hydrogenated amorphous silicon, with 10% H (modelled as H12Si108), reaction Si-H + NH3 → Si-NH2 + H2 of one molecule with one Si-H bond, at one 1.5 Å bond picked as typical, with the attacked Si bonded to H at 1.50, Si at 2.33, Si at 2.35 and Si at 2.48 Å, and the leaving H to 1 Si by r2SCAN+rVV10 (remark: a learned potential made the glass; the molecule is no longer intact at the start) → calculated band gap Eg of the simulation cell (Γ point, pre-reactive complex) 1.05 eV
neutral-Cl-loss channel of dissociative electron attachment to gaseous NbCl5(py), giving NbCl4(py)⁻, py: pyridine by r2SCAN-D4//ωB97X-D3(BJ) (remark: not checked against measurements) → Eth (thermochemical, 0 K) 1.01 eV
OsAl (Pm-3m, no. 221), unsupported nanowire of diameter 0.48 nm with its axis along [100], made, Al2Os2 per period, 4 atoms in total by RPBE on rescaled r2SCAN geometries (remark: this method missed its lab check on elements' work functions) → electron work function 4.06 eV
amorphous Ga-Zn mixed oxide with a molar Ga-to-Zn ratio of 1:2, Zn atom (bonded to 4 O; 3.81 Å from the defect) at an O vacancy holding one H (charge +1; as H on metal; the missing O was bonded to 4 Zn; nearest metals Zn at 1.7 Å, Zn at 2.0 Å, Zn at 2.2 Å, Zn at 2.7 Å and Zn at 3.2 Å) by LAK on r2SCAN geometries (remark: such values missed their lab check; a learned potential made the glass) → ⁶⁷Zn quadrupole coupling constant (C_Q) 29.5 MHz